At the DFT (PBEsol) level, the (0001) face of β-Si$_3$N$_4$ (5.8 Å slab) shows an ionization energy of 6.23 eV.